Calculated properties

According to r²SCAN, Rb2Mg3F8 [C2/m] has an electron effective mass along [010] of 0.54 m₀, an effective mass m$_{n}$* for electrons 3° away from the c axis of 0.56 m₀ and a m$_{n}$* at 3° to the bc-plane normal of 0.65 m₀.
At the r²SCAN shifted to the HSE06 gap level, RbSnPO$_{4}$ [P2$_{1}$/m, monoclinic] shows a direct-transition absorption onset at α = 1 × 10⁴ cm⁻¹ of 4.76 eV, a computed offset of the absorption onset above the band gap of 0.29 eV, a direct-transition absorption onset at α = 10 × 10⁴ cm⁻¹ of 4.77 eV, a direct absorption coefficient at 589 nm of 0.00 per μm and an ideal solar cell efficiency for a 0.5 μm thick absorber with direct absorption only of 0.0 %.
At the r²SCAN+U level, K$_{4}$ScNp$_{3}$O$_{12}$ (potassium scandium neptunium oxide) [C2/m, monoclinic] shows a mean atomic volume of 14.9 Å³ per atom.
According to r²SCAN shifted to the HSE06 gap, Sr$_{6}$TiO$_{8}$ (strontium titanium oxide) [Fm$\bar{3}$m, cubic] has a static index of refraction (electronic only) of 1.87, a clamped-ion dielectric permittivity ε(∞) of 3.49, a n(589 nm) of 1.91, an Abbe number of 27, a direct-transition absorption onset at α = 1 × 10⁴ cm⁻¹ of 4.78 eV and a computed offset of the absorption onset above the band gap of 0.04 eV.
At the r²SCAN level, ZrTi2Ag [P4/mmm] shows an enthalpy of formation of 0.06 eV atom⁻¹.
At the r²SCAN level, Sr$_{2}$SiS$_{8}$O$_{28}$ [P2$_{1}$/c, monoclinic] shows a shear elastic modulus of 14.9 GPa, a Young's modulus E of 36.9 GPa, a Poisson ratio of 0.24, a mass density of 2.71 g cm⁻³, a bulk modulus (K) of 23.3 GPa and an A^U of 0.17.
According to r²SCAN, Sc$_{2}$HfZrN$_{4}$ (scandium hafnium zirconium nitride) [P2/m, monoclinic] has a shortest Hf–N distance of 2.24 Å, a shortest Sc–N distance of 2.26 Å and a shortest Zr–N distance of 2.27 Å.
According to r²SCAN, BaNb$_{3}$O$_{7}$N [Cm, monoclinic] has an average Bader volume of Ba of 26.2 Å³, an average Bader volume of Nb of 9.7 Å³, an average Bader volume of O of 15.3 Å³ and an average Bader volume of N of 15.3 Å³.